La7Pt28Al20Sn (space group R-3) was studied in DFT-r2SCAN, where its a-axis lattice constant equals 11.33 Å and its length of lattice vector c equals 27.02 Å.
Ni substituting for Ru in Sr2RuNbO6 (space group Fm-3m) (1 in 4) was studied in DFT-r2SCAN, where its a-axis lattice constant equals 7.941 Å, its average nearest-neighbor distance at the 6-coordinate dopant site equals 1.980 Å and its relative change in volume per atom equals -0.932 %.
Within DFT-HSE06, Ga2AlBN4 (space group P-42m) is found to have an a-axis lattice constant of 4.244 Å and a length of lattice vector c of 4.239 Å.
tetragonal PdCoIn₄ (space group P4/mmm, No. 123) was studied in DFT-r2SCAN, where its a-axis lattice constant equals 4.410 Å, its length of lattice vector c equals 6.340 Å, its calculated density equals 8.412 g/cm³, its nearest-neighbor distance averaged over all atoms equals 2.685 Å and its average distance d_avg from Co to the 8 nearest atoms equals 2.669 Å.
Within DFT-r2SCAN, the point defect Cu_Pt in cubic PtSbTe (space group P2₁3, No. 198) (1-in-8 replacement) is found to have an a-axis lattice constant of 6.599 Å, an average nearest-neighbor distance at the 6-coordinate dopant site of 2.734 Å and a relative change in volume per atom of -0.222 %.
trigonal In₆Ga₂N₅As₃ (space group P3m1, No. 156) was studied in DFT-r2SCAN, where its a-axis lattice constant equals 3.729 Å and its length of lattice vector c equals 24.72 Å.
tetragonal Sr₂Pt₃AuGe₄ (space group P4̄m2, No. 115) was studied in DFT-r2SCAN, where its a-axis lattice constant equals 4.473 Å and its length of lattice vector c equals 10.03 Å.
tetragonal BeCd₄Te₅ (space group I4̄, No. 82) was studied in DFT-r2SCAN, where its a-axis lattice constant equals 10.04 Å and its length of lattice vector c equals 6.390 Å.
trigonal Ba₃Mg₂Cu₂Sb₄ (space group P3̄m1, No. 164) was studied in DFT-r2SCAN, where its a-axis lattice constant equals 4.680 Å and its length of lattice vector c equals 17.76 Å.
The point defect Ag_Cu in tetragonal Pd₂Cu (space group I4/mmm, No. 139) (1-in-9 replacement) was studied in DFT-r2SCAN, where its a-axis lattice constant equals 2.734 Å, its length of lattice vector c equals 11.27 Å, its average nearest-neighbor distance at the 12-coordinate dopant site equals 2.706 Å and its relative change in volume per atom equals 1.610 %.
Within DFT-PBEsol, the point defect H_O (5-fold site) in orthorhombic LaFeO₃ (space group Pnma, No. 62) (1-in-24 replacement) is found to have an a-axis lattice constant of 5.402 Å, a lattice constant b of 7.515 Å, a length of lattice vector c of 5.468 Å, an average nearest-neighbor distance at the 2-coordinate dopant site of 1.793 Å and a relative change in volume per atom of -0.280 %.
tetragonal CdIn₂O₄ (space group I4₁/amd, No. 141) was studied in DFT-r2SCAN, where its a-axis lattice constant equals 6.524 Å and its length of lattice vector c equals 9.222 Å.
Pd substituting for Au in B11 TiAu (space group P4/nmm) (1 in 16) was studied in DFT-r2SCAN, where its a-axis lattice constant equals 3.320 Å, its length of lattice vector c equals 6.082 Å, its average nearest-neighbor distance at the 14-coordinate dopant site equals 2.970 Å and its relative change in volume per atom equals -0.405 %.
Experiment gives Ni3Sn4 (C2/m) a density of 8.65 g/cm³ (298 K). Within DFT-r2SCAN, rhombohedral Ni₃Sn₄ (space group R3̄m, No. 166) is found to have an a-axis lattice constant of 4.101 Å, a length of lattice vector c of 26.23 Å, a calculated density of 8.485 g/cm³, a nearest-neighbor distance averaged over all atoms of 2.559 Å and a shortest interatomic distance d_min of 2.496 Å.
Within DFT-r2SCAN, Al substituting for Ga in Ga4SnSb2Te (space group I-42m) (1 in 16) is found to have an a-axis lattice constant of 6.172 Å, a length of lattice vector c of 12.36 Å, an average nearest-neighbor distance at the 4-coordinate dopant site of 2.677 Å and a relative change in volume per atom of 0.136 %.
The point defect Bi_Ge (site 3 of 3) in triclinic LiGeSe₂ (space group P1̄, No. 2) (1-in-6 replacement) was studied in DFT-PBEsol, where its a-axis lattice constant equals 6.675 Å, its lattice constant b equals 8.984 Å, its length of lattice vector c equals 10.72 Å, its average nearest-neighbor distance at the 4-coordinate dopant site equals 2.742 Å and its relative change in volume per atom equals 5.894 %.
Within DFT-r2SCAN, tetragonal VW₂Si₆ (space group I4/mmm, No. 139) is found to have an a-axis lattice constant of 3.182 Å and a length of lattice vector c of 23.36 Å.
Within DFT-r2SCAN, monoclinic Mg₃Al₂GeO₈ (space group Cm, No. 8) is found to have an a-axis lattice constant of 16.79 Å, a lattice constant b of 3.052 Å and a length of lattice vector c of 5.667 Å.
The point defect Zn_Ga (site 1 of 3) in monoclinic Ga₃Al₅N₇As (space group Cm, No. 8) (1-in-6 replacement) was studied in DFT-r2SCAN, where its a-axis lattice constant equals 21.90 Å, its lattice constant b equals 3.178 Å, its length of lattice vector c equals 5.640 Å, its average nearest-neighbor distance at the 4-coordinate dopant site equals 2.083 Å and its relative change in volume per atom equals -0.681 %.
Within DFT-r2SCAN, orthorhombic NbMo₁₁Al₄ (space group Amm2, No. 38) is found to have an a-axis lattice constant of 4.967 Å, a lattice constant b of 9.925 Å and a length of lattice vector c of 9.928 Å.
hexagonal Sc₂As (space group P6̄2m, No. 189) was studied in DFT-r2SCAN, where its a-axis lattice constant equals 7.329 Å and its length of lattice vector c equals 3.870 Å.
monoclinic Pd₂Ga₃ (space group C2/m, No. 12) was studied in DFT-r2SCAN, where its a-axis lattice constant equals 7.366 Å, its lattice constant b equals 4.257 Å, its length of lattice vector c equals 5.180 Å, its calculated density equals 8.629 g/cm³, its nearest-neighbor distance averaged over all atoms equals 2.534 Å and its average distance d_avg from Ga to the 6 nearest atoms equals 2.646 Å.
hexagonal Sr₄Mg₃ (space group P6/mmm, No. 191) was studied in DFT-r2SCAN, where its a-axis lattice constant equals 6.732 Å and its length of lattice vector c equals 7.133 Å.
orthorhombic Sc₂CuS (space group Cmcm, No. 63) was studied in DFT-r2SCAN, where its a-axis lattice constant equals 3.626 Å, its lattice constant b equals 20.90 Å, its length of lattice vector c equals 3.744 Å, its calculated density equals 4.342 g/cm³, its nearest-neighbor distance averaged over all atoms equals 2.556 Å and its shortest interatomic distance d_min equals 2.506 Å.
Within DFT-r2SCAN, the point defect Si_Ga (site 1 of 2) in monoclinic Cu₁₁Ga₃ (space group Pm, No. 6) (1-in-6 replacement) is found to have an a-axis lattice constant of 4.447 Å, a lattice constant b of 4.179 Å, a length of lattice vector c of 9.268 Å, an average nearest-neighbor distance at the 12-coordinate dopant site of 2.540 Å and a relative change in volume per atom of -0.593 %.
Within DFT-r2SCAN, a two-dimensional crystal of PtTeSe₄ is found to have an a-axis lattice constant of 3.806 Å, a lattice constant b of 6.585 Å and a vertical distance between the top and bottom atoms of 3.154 Å.
monoclinic In₂AlAs₂Sb (space group Cm, No. 8) was studied in DFT-r2SCAN, where its a-axis lattice constant equals 22.38 Å, its lattice constant b equals 4.335 Å, its length of lattice vector c equals 7.504 Å and its interaxial angle β in the conventional cell equals 109.5 deg.
Within DFT-r2SCAN, YSc3In2N6 (space group P3m1) is found to have an a-axis lattice constant of 3.276 Å and a length of lattice vector c of 15.92 Å.
Within DFT-r2SCAN, the point defect Ge_Sb in tetragonal In₄P₂AsSb (space group P4̄m2, No. 115) (1-in-4 replacement) is found to have an a-axis lattice constant of 4.283 Å, a length of lattice vector c of 12.32 Å, an average nearest-neighbor distance at the 4-coordinate dopant site of 2.639 Å and a relative change in volume per atom of -1.288 %.
The point defect Cl_S (site 3 of 3) in trigonal HfSn₃S₃Se₅ (space group P3m1, No. 156) (1-in-9 replacement) was studied in rVV10, where its a-axis lattice constant equals 3.840 Å, its length of lattice vector c equals 24.22 Å, its average nearest-neighbor distance at the 3-coordinate dopant site equals 2.849 Å and its relative change in volume per atom equals 0.992 %.
The point defect S_Se in triclinic CdHgC₄N₄Se₄ (space group P1, No. 1) (1-in-8 replacement) was studied in DFT-r2SCAN, where its a-axis lattice constant equals 4.587 Å, its lattice constant b equals 8.614 Å, its length of lattice vector c equals 8.632 Å, its mean nearest-neighbor distance dNN of the dopant site equals 1.634 Å and its relative change in volume per atom equals -1.227 %.
The point defect Nb_Cr in hexagonal MoCrC₂ (space group P6₃/mmc, No. 194) (1-in-8 replacement) was studied in DFT-PBEsol, where its a-axis lattice constant equals 2.835 Å, its length of lattice vector c equals 10.87 Å, its average nearest-neighbor distance at the 6-coordinate dopant site equals 2.171 Å and its relative change in volume per atom equals 2.222 %.